r²SCAN predicts that an O atom (bonded to 1 In and 2 Ga; 2.59 Å from the defect) at interstitial H (charge -1; as H on metal; nearest metals Ga at 1.7 Å, In at 1.9 Å, In at 2.4 Å, Ga at 2.9 Å and Ga at 3.4 Å) in amorphous indium gallium oxide with an atomic In:Ga ratio of 1:2 (remark: such values missed their lab check; a learned potential made the glass; usually not the lowest form at this charge) has a ¹⁷O QCC (C_Q) of 5.32 MHz and an EFG asymmetry parameter η of 0.28.
HSE06 on r2SCAN geometries gives an O atom (bonded to 2 In, 1 Ga and 1 Zn; 3.26 Å from the defect) at an O vacancy (charge +2; the missing O was bonded to 1 In, 1 Ga and 1 Zn; nearest metals In at 2.2 Å, Ga at 2.5 Å, Zn at 2.7 Å, Zn at 2.7 Å and In at 3.5 Å) in amorphous In-Ga-Zn oxide (In:Ga:Zn = 3:2:1) (remark: such values missed their lab check; a learned potential made the glass) a ¹⁷O QCC (C_Q) of -2.37 MHz.
r²SCAN predicts that an O atom (bonded to 3 In and 1 Ga; 2.72 Å from the defect) at an O vacancy with one H 3.7 Å away (charge -1; as H on metal; the missing O was bonded to 1 In, 1 Ga and 2 Zn; the metals nearest to the vacant site are Ga at 1.2 Å, Ga at 1.7 Å, Ga at 2.8 Å, Zn at 3.0 Å and In at 3.3 Å) in a-InGaZnO4 (cooling rate 3 K/ps) (remark: such values missed their lab check; a learned potential made the glass; it may ionize in a larger cell; metals trap two of the electrons, and in HSE06 such forms are almost never as stable as charge +1; the sign means little, as η is near 1) has a ¹⁷O QCC (C_Q) of 1.90 MHz and an EFG asymmetry parameter η of 0.98.
LAK on r2SCAN geometries gives an O atom (bonded to 3 Ga and 1 Zn; to 3 Ga without the defect; 3.56 Å from the defect) at an O vacancy holding two H (charge +2; as one H on metal and a hydroxyl; the missing O was bonded to 3 Ga; nearest metals Ga at 1.8 Å, Ga at 1.8 Å, Ga at 2.5 Å, Ga at 3.3 Å and Ga at 3.4 Å) in amorphous gallium zinc oxide with an atomic Ga:Zn ratio of 5:1 (remark: such values missed their lab check; a learned potential made the glass) a ¹⁷O QCC (C_Q) of 2.73 MHz.
r²SCAN gives an O atom (bonded to 4 Zn; to 1 In and 3 Zn without the defect; 2.93 Å from the defect) at an O vacancy with one H 4.0 Å away (charge -1; as H on metal; the missing O was bonded to 4 Zn; the metals nearest to the vacant site are In at 1.9 Å, Zn at 2.0 Å, Zn at 2.0 Å, Zn at 2.0 Å and In at 3.2 Å) in amorphous indium zinc oxide with an atomic In:Zn ratio of 1:5 (remark: such values missed their lab check; a learned potential made the glass; it may ionize in a larger cell; metals trap two of the electrons, and in HSE06 such forms are almost never as stable as charge +1) a ¹⁷O QCC (C_Q) of -1.68 MHz and an EFG asymmetry parameter η of 0.54.
r²SCAN gives an O atom (bonded to 1 In and 2 Ga at 1.92 to 2.06 Å) in amorphous indium gallium oxide with an atomic In:Ga ratio of 2:1 (defect-free, quenched sample 5) (remark: such values missed their lab check; a learned potential made the glass) a ¹⁷O QCC (C_Q) of 6.20 MHz and an EFG asymmetry parameter η of 0.20.
LAK on r2SCAN geometries gives an O atom (bonded to 2 Ga and 1 Zn; to 2 Ga and 2 Zn without the defect; 2.63 Å from the defect) at an O vacancy (charge +2; the missing O was bonded to 2 In and 1 Ga; nearest metals In at 2.0 Å, Ga at 2.1 Å, In at 2.7 Å, Zn at 3.1 Å and Ga at 3.1 Å) in amorphous multicomponent oxide with In, Ga and Zn cations in a mole ratio of 4:1:1 (remark: such values missed their lab check; a learned potential made the glass) a ¹⁷O QCC (C_Q) of -4.72 MHz.
r²SCAN predicts that an O atom (bonded to 2 In, 1 Ga and 1 Zn at 1.92 to 2.27 Å) in amorphous In-Ga-Zn oxide (In:Ga:Zn = 1:4:1) (defect-free, quenched sample 7) (remark: such values missed their lab check; a learned potential made the glass) has a ¹⁷O QCC (C_Q) of -3.61 MHz and an EFG asymmetry parameter η of 0.69.
r²SCAN predicts that an O atom (bonded to 4 In; 3.50 Å from the defect) at interstitial H (charge -1; as a hydroxyl; nearest metals In at 2.4 Å, In at 2.5 Å, In at 2.6 Å, Zn at 2.6 Å and In at 2.9 Å) in amorphous indium zinc oxide with an atomic In:Zn ratio of 2:1 (remark: such values missed their lab check; a learned potential made the glass; the structure isn't a minimum in HSE06; it may ionize in a larger cell; metals trap two of the electrons, and in HSE06 such forms are almost never as stable as charge +1; includes a lasting rearrangement of the glass) has a ¹⁷O QCC (C_Q) of -2.84 MHz and an EFG asymmetry parameter η of 0.67.
r²SCAN predicts that an O atom (bonded to 3 In and 1 Ga; 2.94 Å from the defect) at an O vacancy holding one H (charge -1; as H on metal; the missing O was bonded to 2 In and 2 Zn; nearest metals Zn at 1.9 Å, In at 2.2 Å, In at 2.3 Å, Zn at 2.3 Å and Zn at 3.0 Å) in amorphous multicomponent oxide with In, Ga and Zn cations in a mole ratio of 3:1:1 (remark: such values missed their lab check; a learned potential made the glass; it may ionize in a larger cell; metals trap two of the electrons, and in HSE06 such forms are almost never as stable as charge +1) has a ¹⁷O QCC (C_Q) of -1.24 MHz and an EFG asymmetry parameter η of 0.65.
HSE06 on r2SCAN geometries predicts that an O atom (bonded to 2 Ga and 1 Zn at 1.83 to 2.01 Å) in amorphous Ga-Zn oxide (Ga:Zn = 1:1) (defect-free, quenched sample 8) (remark: such values missed their lab check; a learned potential made the glass) has a ¹⁷O QCC (C_Q) of 5.26 MHz.
r²SCAN predicts that an O atom (bonded to 1 Ga and 2 Zn; to 2 Ga and 1 Zn without the defect; 2.74 Å from the defect) at an O vacancy holding one H (charge +1; as H on metal; the missing O was bonded to 1 Ga and 3 Zn; nearest metals Zn at 1.9 Å, Zn at 1.9 Å, Ga at 2.4 Å, Zn at 3.0 Å and Ga at 3.4 Å) in amorphous multicomponent oxide with In, Ga and Zn cations in a mole ratio of 1:3:2 (remark: such values missed their lab check; a learned potential made the glass) has a ¹⁷O QCC (C_Q) of 4.45 MHz and an EFG asymmetry parameter η of 0.11.